formula; space group; method; result
La2RuPt3Si4; P-4m2; r2SCAN; "states at the Fermi level per eV per atom of its element (La 5d) 0.53; states at the Fermi level per eV per atom of its element (La 4f) 0.060; states at the Fermi level per eV per atom of its element (Ru 4d) 0.41; states at the Fermi level per eV per atom of its element (Pt 5d) 0.13; states at the Fermi level per eV per atom of its element (Si 3p) 0.23"
Ba2LaSnSe5; Cmc21; r2SCAN+rVV10; "states at the Fermi level per eV per atom of its element (Ba 5d) 0.011; states at the Fermi level per eV per atom of its element (La 5d) 0.025; states at the Fermi level per eV per atom of its element (La 4f) 0.003; states at the Fermi level per eV per atom of its element (Sn 5s) 0.18; states at the Fermi level per eV per atom of its element (Sn 5p) 0.048; states at the Fermi level per eV per atom of its element (Se 4p) 0.053"
ScCuAs2; I4/mmm; r2SCAN; "states at the Fermi level per eV per atom of its element (Sc 3d) 0.17; states at the Fermi level per eV per atom of its element (Cu 3d) 0.077; states at the Fermi level per eV per atom of its element (As 4s) 0.021; states at the Fermi level per eV per atom of its element (As 4p) 0.21"
Sc6MgCo2; Immm; r2SCAN; "states at the Fermi level per eV per atom of its element (Sc 3d) 1.19; states at the Fermi level per eV per atom of its element (Co 3d) 0.52"